Calculated properties

Compound  Space group  Theory  Volume [Å³/atom]
CaZn26OS26  P1  DFT-r2SCAN  20